Simulation summary

Crystal, Space group, System, Functional, Remark, Result
Co2RuBe3 (112), "C2/m, no. 12", -, r2SCAN, -, workfunction 4.39 eV
CaFeIrSi2, I-4m2, -, r2SCAN, -, highest magnetic moment on any atom 2.15 μB; Js 0.00 T; absolute DOS spin polarization at EF 0.00 %; energy gain of the FM state over the most stable alternative spin configuration -74 meV per magnetic atom
K3SbTe3Se, "R3m, no. 160", -, r²SCAN+rVV10, -, density 4.01 g/cm³; E_compound − E_competing phases 25 meV/atom; E_coh 2.83 eV per atom
Mn2TeCl2, "I-4m2, no. 119", -, r²SCAN+rVV10, -, elastic shear modulus 9 GPa; modulus of elasticity 24 GPa
Bi2PoTe2, "R-3m, no. 166", -, rev-vdW-DF2, -, V/N 35.5 Å^3/atom
Ir(NO2)3, "R3, no. 146", -, r2SCAN, -, density 4.77 g/cm³; E_compound − E_competing phases 56 meV/atom; E_coh 4.16 eV per atom
CoNbF6, Pc, -, r²SCAN+U, -, density 3.86 g/cm³; E_compound − E_competing phases 77 meV/atom
VCo3Be2, Cmcm, -, r2SCAN, -, density 7.06 g/cm³; E_compound − E_competing phases 55 meV/atom; E_coh 4.61 eV per atom; DOS at EF 0.16 per eV per atom
Cs3FeI2Br3F, "Pc, no. 7", -, r²SCAN+U, -, K0 11 GPa
MgZrCo4, F-43m, -, PBEsol, -, density 7.58 g/cm³; E_compound − E_competing phases -32 meV/atom; DOS at EF 1.09 per eV per atom
Ba2Si(BF4)2F6 (111), "C2/m, no. 12", -, r2SCAN, -, surface energy γ 0.31 J/m2
LiAgAt2, P-421m, -, r2SCAN, -, E_form -0.64 eV per atom
LaAsSe, "Pnma, no. 62", -, r²SCAN+rVV10, the crystal is unstable, reaction energy for release of solid selenium 1.73 eV per Se atom
YCuOSe, P4/nmm, "light: 520, lifetime: 1, gap: HSE06, bands: semilocal, shift: -0.12", "a photovoltaic cell's simulation (drift-diffusion from r²SCAN and HSE06, with an input set by hand)", with an input set by hand, ηPV (520 nm laser illumination) 52.4 %; open-circuit voltage (VOC) at a laser wavelength of 520 nm 1.77 V; short-circuit current per unit incident power under 520 nm laser illumination 382 mA/W; fill factor under 520 nm laser illumination 77 %
Zn2SnSb2Te, "R3m, no. 160", -, r²SCAN+rVV10, -, E_form -0.18 eV per atom
NbMoMn3P5, P-6m2, -, r²SCAN+rVV10, -, density 5.97 g/cm³; E_compound − E_competing phases 22 meV/atom; E_coh 4.79 eV per atom; DOS at EF 0.50 per eV per atom
FeF3, "P2_1/m, no. 11", -, r²SCAN+U, -, elastic shear modulus 38 GPa; modulus of elasticity 78 GPa
HfTaMoSe6, "C2, no. 5", -, r²SCAN+rVV10, -, density 7.38 g/cm³; E_compound − E_competing phases 26 meV/atom; E_coh 5.19 eV per atom
AgBiHg4S3, "P-43m, no. 215", -, r²SCAN+rVV10, -, density 8.14 g/cm³; E_compound − E_competing phases 320 meV/atom; E_coh 1.88 eV per atom; DOS at EF 0.15 per eV per atom
Li3Mn9O16, "C2, no. 5", -, r²SCAN+U, -, density 4.45 g/cm³; E_compound − E_competing phases 24 meV/atom; DOS at EF 0.06 per eV per atom
MgTeO3, Pbca, -, r²SCAN+rVV10, -, calculated bandgap 3.98 eV
Ti2SnO5, "C2/m, no. 12", -, "PET-MAD, harmonic, on a structure that the potential relaxed and DFT didn't", -, "wavenumber of the lowest-lying q = 0 optical phonon computed with an ML potential (negative for an unstable mode) 56 cm-1; MLIP highest zone-center phonon frequency without the non-analytical correction 751 cm-1; MLIP-predicted frequency of the softest cell-doubling mode (negative for an unstable mode) -38 cm-1; frequency of the most unstable phonon mode with a machine-learned interatomic potential (negative, or 0 if all modes are stable) -38 cm-1; maximum phonon frequency (machine-learning potential) 789 cm-1"
Pb5SnO8, "P2_12_12, no. 18", -, r²SCAN+rVV10, -, net magnetic moment μ 0.00 μB/atom
Pd2AuGaO5, "P-1, no. 2", -, r2SCAN, -, calculated bandgap 0.40 eV